DFT results

Within r2SCAN with HSE06 band edges, C on O's site in orthorhombic-I ZrO2 [Pbca] (site 8c at 0.0 0.02 0.74, in the growth that favours it most) is found to have a formation energy at the VBM for charge state +4 of -7.31 eV, a formation energy at the VBM for charge state +3 of -4.65 eV, a formation energy at the VBM for charge state +1 of 1.49 eV, a formation energy at the VBM for charge state -1 of 7.44 eV and a formation energy at the VBM for charge state -2 of 10.51 eV.
Y3Ag2Al7(01-12) surface [R-3m] (outermost layer AgAl2, subsurface Y) was studied in DFT (r2SCAN), where its mean tensile surface stress (τ_11 + τ_22)/2 equals 2.0 N/m.
Within hybrid DFT (HSE06), the hydrogen interstitial in Cu2HgSnTe2Se2 [C2] is found to have a (0/+) CTL above the VBM of 0.37 eV and a (0/+) CTL below the CBM of 0.00 eV.
Within r2SCAN+rVV10, NbNiTe5(021) surface [Cmcm] (outermost layer Te, subsurface Nb (out of NbTe) and Te and, on the other side, outermost layer Te (out of NbTe), subsurface Te) is found to have an averaged surface energy E_surf of 0.43 J m⁻² and a mean tensile surface stress τ (in-plane average) of 0.2 N/m.